{"formula": "substitutional N on the Si site near the Si(001) surface covered with Si4O5N2", "case": "2.1 Å from interface 1 on the Si side", "xc": "r2SCAN", "remark": "one site in one model; one charge is only metastable; includes a wider rearrangement of the stack; the same calculation in HSE06 missed its lab check", "0/-1 CTL with respect to the VBM of Si [eV]": 0.88}
{"formula": "interstitial O near the interface of SiO2 on Si(111)", "case": "2.9 Å into the amorphous SiO2 from interface 1, bonded to 1 O + 1 Si at charge 0, bonded to 2 Si at charge -2", "xc": "TASK", "remark": "one site in one model; a metastable level in HSE06; the same calculation in HSE06 missed its lab check", "0/-1 CTL with respect to the VBM of Si [eV]": 0.09}
{"formula": "O vacancy near the interface of HfO2/SiO2 on the Si(110) substrate", "case": "in a-SiO2, 0.8 Å from the Si(110)/SiO2 interface (top Si face, interface 1), site bonded to 2 Si", "xc": "HSE06", "remark": "one site in one model; one charge is only metastable; this method missed its lab check", "+2/+1 CTL with respect to the VBM of Si [eV]": -0.07, "CTL (+2/+1) depth below the Si CBM [eV]": 1.20, "defect level (+2/+1) above E_V of a-SiO2 [eV]": 3.49, "energy from the +2/+1 transition level up to the amorphous SiO2 CBM [eV]": 3.98, "defect level (+2/+1) above E_V of a-HfO2 [eV]": 2.78, "energy from the +2/+1 transition level up to the amorphous HfO2 CBM [eV]": 2.78}
{"formula": "near-interface N vacancy in Si2N2O/Si(001)", "case": "distance to interface 1 = 2.4 Å, in a-Si2N2O, Si coordination number 3", "xc": "HSE06", "remark": "one site in one model; one charge is only metastable; the defect moves or rebonds away from this site; this method missed its lab check", "+1/0 CTL with respect to the VBM of Si [eV]": 1.67, "CTL (+1/0) depth below the Si CBM [eV]": -0.54, "defect level (+1/0) above E_V of a-Si2N2O [eV]": 3.26, "energy from the +1/0 transition level up to the amorphous Si2N2O CBM [eV]": 1.75, "+1/-1 CTL with respect to the VBM of Si [eV]": 1.24, "CTL (+1/-1) depth below the Si CBM [eV]": -0.11}